First-principles data

Task: estimate the r²SCAN result for Na3Os5Pb2 (space group P21/m).
Answer: net spin moment 0.00 μB/atom

Q: What does r²SCAN give for ScLa2N3 (space group Pmmn)?
A: The net spin moment is 0.00 μB/atom.

Q: What does r2SCAN+rVV10 give for V2SiSe5 (space group P-1) (remark: the magnetic order is undecided)?
A: The net spin moment is 0.50 μB/atom.

Task: estimate the r2SCAN+U result for VAu5O4 (space group C2/c).
Answer: net spin moment 0.00 μB/atom

Q: What does r²SCAN give for BaMn3Se4 (space group Cmcm)?
A: The net spin moment is 0.00 μB/atom.

Q: What does r2SCAN+rVV10 give for Ag2TeO2 (space group P21/c)?
A: The net spin moment is 0.00 μB/atom.

Q: What does r2SCAN+rVV10 give for Re3SiAs6 (space group I4/mmm)?
A: The net spin moment is 0.00 μB/atom.

Task: estimate the r²SCAN result for HfMg4N4 (space group P-3).
Answer: net spin moment 0.00 μB/atom

Q: What does r²SCAN give for V6Ta2La3SrNa4O24 (space group P1) (remark: the magnetic order is undecided)?
A: The net spin moment is 0.05 μB/atom.

Q: What does r²SCAN give for Mn3Ti2Si (space group R-3m)?
A: The net spin moment is 0.19 μB/atom.

Q: What does r²SCAN give for AlZnCo4MoHf (space group P4/mmm)?
A: The net spin moment is 0.00 μB/atom.

Task: estimate the r²SCAN result for Ru4VSi3 (space group Im-3m) (remark: the magnetic order is undecided).
Answer: net spin moment 0.12 μB/atom